Computed values

PBEsol run on barium dicarbide [C2/c] finished: θD from elastic constants = 174.6 K
WC run on CuMoO4 [Cmcm] finished: magnetic moment per atom = 0.17 μB per atom